Relaxed structures from a DFT study of the gas-phase ligand exchange PtHF5 + BH3 → PtH2F4 + BH2F

They can include metastable forms and fragments. Learned potentials proposed many of the starting structures.

The reactants' complex (1 B, 5 F, 4 H and 1 Pt atoms, triplet), relaxed in ωB97X-D3(BJ):
11
pbc="F F F"
Pt -0.597 1.207 -0.166
F 0.411 2.522 0.69
F -1.963 1.403 1.088
F -1.555 -0.169 -1.009
F 0.791 0.935 -1.399
F 0.412 -0.483 1.114
H -1.234 2.251 -1.036
B 0.876 -1.66 0.556
H 0.168 -2.036 -0.448
H 1.384 -2.475 1.255
H 1.306 -1.495 -0.644
